Crystal; Symmetry; Theory; Lowest Γ-point phonon frequency excluding acoustic modes (imaginary reported as negative) [cm-1]
Al2CoRh; #225; SevenNet-0 (machine-learned potential); 132.8